Calculations on NaLiTi2S4 (P21/m) (2 + 2 superlattice) with r²SCAN yield an average nearest-neighbor distance around Na (CN = 6) of 2.756 Å and an average nearest-neighbor distance around Li (CN = 6) of 2.653 Å. With r²SCAN, we obtain for NaLiTiCrSe4 (P2) (2 + 2 superlattice) an average nearest-neighbor distance around Na (CN = 6) of 2.873 Å and an average nearest-neighbor distance around Li (CN = 6) of 2.827 Å.